hydrogenated amorphous silicon carbonitride (SiCN:H) with 21% H (modelled as Si46N32C26H28), reaction Si-H + H2O → Si-OH + H2 of one molecule with one Si-H bond, at one 1.48 Å bond picked as typical, with the attacked Si bonded to 1 H, 1 N and 2 C, and the leaving H to 1 Si
functional: r²SCAN+rVV10
remark: this method missed its lab check on reaction energies; the glass is a bond-switching model; this glass's gap and easiest reactions may be those of defects
free energy of reaction (each gas at 1 bar, with the by-product removed to the gas, 25 °C): -0.88 eV
free energy of reaction (each gas at 1 bar, with the by-product removed to the gas, 400 °C): -0.75 eV
free energy of reaction (each gas at 1 bar, with the by-product removed to the gas, 900 °C): -0.62 eV

C1 Si1 (F-43m, cubic), antiphase domain boundary on (112), rigidly shifted along the boundary plane from the ideal structure, averaged over two inequivalent boundaries
functional: LDA on r²SCAN geometries
remark: not checked against measurements; the two boundaries charge each other, so it depends on their spacing
fault energy: 2544 mJ/m²

reaction AlH2(iPr-amd)* → AlH2* + iPr-amd* on Al/Co-terminated CoAl(110), iPr-amd: N,N'-diisopropylacetamidinate
functional: optB88-vdW//rev-vdW-DF2
remark: this method puts whole depositions too far uphill
reaction energy (each species adsorbed separately): 1.23 eV

3-atom iridium cluster on the (111) surface of copper, before reaction with the surface
functional: r²SCAN+rVV10
remark: this method missed its lab check
energy of the heaped or upright form less the flat-lying form: 1.71 eV

P-doped silica glass (PSG, atomic P/Si = 1/8, Si32P4O74 supercell), reaction Si-O + HF → Si-F + H-O of one molecule with one Si-O bond, scission of one 1.63 Å bond chosen for its low-energy product, with 4 O around the attacked silicon and 2 Si subtending 156° at the leaving oxygen
functional: r²SCAN+rVV10
remark: barely checked against measurements; the glass is a bond-switching model; probably about 0.2 eV too low, to judge by coupled cluster on molecules
transition-state energy (relative to the free gas and the empty glass): 1.01 eV
activation barrier (from the molecule's lowest state beside the bond): 1.08 eV

gas-phase ion-pair formation e⁻ + GaMeBr2 → GaMeBr⁺ + Br⁻ + e⁻
functional: r²SCAN-D4//ωB97X-D3(BJ)
remark: not checked against measurements
thermochemical threshold energy at 0 K: 7.41 eV

a-HfO2 surface at a coverage of 6.7 OH/nm², band of the bend of OH bonded to two Hf (the 2nd highest in wavenumber of 5 such; 2 modes per cell), slab model with a cell area of 1.2 nm²
functional: r²SCAN+rVV10
remark: such values missed their lab check in r2SCAN+rVV10; one small patch, and a learned potential made the glass
harmonic wavenumber (intensity-weighted mean): 935 cm-1
harmonic wavenumber with D in place of H: 690 cm-1

hydroxylated monoclinic ZrO2(001) surface (7.5 bridging OH/nm²), surface Zr atom (bonded to 7 O; 1.5 Å below the surface's top heavy atom; one of 4 alike)
functional: r²SCAN on r²SCAN+rVV10 geometries
Bader charge of Zr (ground state): 2.65 e
Bader charge of Zr (with the core hole, counting its charge): 2.71 e